First-principles data

Within LAK on r²SCAN geometries, an O atom (bonded to 1 In and 2 Ga; 3.64 Å from the defect) at interstitial H (charge +1; as a hydroxyl; nearest metals Ga at 2.4 Å, In at 2.6 Å, Ga at 3.1 Å, Ga at 3.2 Å and In at 3.2 Å) in a-In-Ga-O (cation ratio In:Ga = 1:2) (remark: such values missed their lab check; a learned potential made the glass; includes a lasting rearrangement of the glass) is found to have a NQCC C_Q for ¹⁷O of 4.61 MHz.
Within r2SCAN meta-GGA, an O atom (bonded to 3 Ga; 3.81 Å from the defect) at an O vacancy holding two H (charge +2; as one H on metal and a hydroxyl; the missing O was bonded to 3 Ga; nearest metals Ga at 1.9 Å, Ga at 2.3 Å, Ga at 2.5 Å, Ga at 2.7 Å and Ga at 2.9 Å) in am-Ga₂O₃ (remark: such values missed their lab check; a learned potential made the glass) is found to have a NQCC C_Q for ¹⁷O of 5.02 MHz and an electric-field-gradient (EFG) asymmetry η of 0.26.
An O atom (of a hydroxyl; neighbours In at 2.09 Å (which has 7 O), In at 2.19 Å (6 O), In at 2.36 Å (6 O); H at 1.006 Å; 1.01 Å from the defect) at interstitial H (charge +1; as a hydroxyl; nearest metals In at 2.3 Å, In at 2.5 Å, In at 2.8 Å, In at 2.8 Å and In at 2.8 Å) in a-In-Ga-O (cation ratio In:Ga = 2:1) was studied in HSE06 on r²SCAN geometries (remark: such values missed their lab check; a learned potential made the glass), where its NQCC C_Q for ¹⁷O equals -4.41 MHz and its electric-field-gradient (EFG) asymmetry η equals 0.74.
An O atom (bonded to 2 Ga and 1 Zn at 1.83 to 1.93 Å) in amorphous multicomponent oxide with In, Ga and Zn cations in a mole ratio of 1:3:2 (quenched, defect-free, sample ID 8) was studied in HSE06 on r²SCAN geometries (remark: such values missed their lab check; a learned potential made the glass; the sign means little, as η is near 1), where its NQCC C_Q for ¹⁷O equals 4.98 MHz.
An O atom (bonded to 1 Ga and 3 Zn; 3.49 Å from the defect) at an O vacancy (charge +2; the missing O was bonded to 2 Ga and 1 Zn; nearest metals Zn at 2.8 Å, Ga at 2.9 Å, Ga at 3.0 Å, Zn at 3.0 Å and Ga at 3.3 Å) in a-Ga-Zn-O (cation ratio Ga:Zn = 1:2) was studied in LAK on r²SCAN geometries (remark: such values missed their lab check; a learned potential made the glass; includes a lasting rearrangement of the glass), where its NQCC C_Q for ¹⁷O equals 2.06 MHz.
Within r2SCAN meta-GGA, an O atom (bonded to 2 In, 1 Ga and 1 Zn at 1.89 to 2.31 Å) in amorphous multicomponent oxide with In, Ga and Zn cations in a mole ratio of 3:2:1 (quenched, defect-free, sample ID 7) (remark: such values missed their lab check; a learned potential made the glass) is found to have a NQCC C_Q for ¹⁷O of 2.27 MHz and an electric-field-gradient (EFG) asymmetry η of 0.40.
An O atom (bonded to 2 Ga and 1 Zn; 2.98 Å from the defect) at interstitial H (charge -1; as a hydroxyl; nearest metals Ga at 2.3 Å, Ga at 2.3 Å, Zn at 3.0 Å, Ga at 3.0 Å and Ga at 3.1 Å) in amorphous Ga-Zn oxide (Ga:Zn = 5:1) was studied in r2SCAN meta-GGA (remark: such values missed their lab check; a learned potential made the glass; the structure isn't a minimum in HSE06; metals trap two of the electrons), where its NQCC C_Q for ¹⁷O equals 5.88 MHz and its electric-field-gradient (EFG) asymmetry η equals 0.21.
An O atom (bonded to 2 Ga and 1 Zn at 1.82 to 1.96 Å) in amorphous multicomponent oxide with In, Ga and Zn cations in a mole ratio of 1:2:1 (quenched, defect-free, sample ID 5) was studied in r2SCAN meta-GGA (remark: such values missed their lab check; a learned potential made the glass; the sign means little, as η is near 1), where its NQCC C_Q for ¹⁷O equals -4.25 MHz and its electric-field-gradient (EFG) asymmetry η equals 0.93.
An O atom (bonded to 2 Ga and 1 Zn at 1.81 to 1.92 Å) in amorphous Ga-Zn oxide (Ga:Zn = 1:1) (defect-free, quenched sample 8) was studied in HSE06 on r²SCAN geometries (remark: such values missed their lab check; a learned potential made the glass), where its NQCC C_Q for ¹⁷O equals 5.52 MHz.
An O atom (bonded to 2 In, 1 Ga and 1 Zn at 1.86 to 2.48 Å) in amorphous In-Ga-Zn oxide (In:Ga:Zn = 3:1:1) (defect-free, quenched sample 6) was studied in HSE06 on r²SCAN geometries (remark: such values missed their lab check; a learned potential made the glass), where its NQCC C_Q for ¹⁷O equals -3.31 MHz.
An O atom (bonded to 2 In and 1 Ga; 2.74 Å from the defect) at an O vacancy holding two H (charge 0; as two H on metals; the missing O was bonded to 3 In and 1 Zn; nearest metals In at 2.0 Å, Zn at 2.1 Å, In at 2.2 Å, In at 2.3 Å and Zn at 3.6 Å) in amorphous multicomponent oxide with In, Ga and Zn cations in a mole ratio of 2:1:2 was studied in LAK on r²SCAN geometries (remark: such values missed their lab check; a learned potential made the glass), where its NQCC C_Q for ¹⁷O equals 3.16 MHz.
An O atom (neighbours In at 2.17 Å (which has 5 O), In at 2.27 Å (5 O), In at 2.28 Å (6 O), In at 2.39 Å (5 O); 2.44 Å from the defect) at interstitial H (charge -1; as H on metal; nearest metals In at 1.8 Å, In at 2.1 Å, In at 2.8 Å, In at 2.9 Å and In at 3.5 Å) in a-In-Ga-O (cation ratio In:Ga = 3:1) was studied in HSE06 on r²SCAN geometries (remark: such values missed their lab check; a learned potential made the glass; usually not the lowest form at this charge), where its NQCC C_Q for ¹⁷O equals 2.52 MHz and its electric-field-gradient (EFG) asymmetry η equals 0.78.